vdW-DF2 run on EtNH2 adsorbed on bare Ru(0001), adsorbed without dissociation, 0.99/nm² finished: shortest bond length between an N atom of the adsorbate and an Ru atom of the surface = 2.30 Å